Calculated properties

SnO, F_O in a sheet, doped with 25% fluorine; PBE+D3; electronic DOS in a window of about ±0.4 eV centered on the Fermi energy: 0.398 states/eV per atom
ZrNbO4 (space group P-4m2, no. 115), Hf_Zr, substituted fraction x = 1/4; DFT-r2SCAN (remark: doubtful); electronic DOS in a window of about ±0.4 eV centered on the Fermi energy: 0.505 states/eV per atom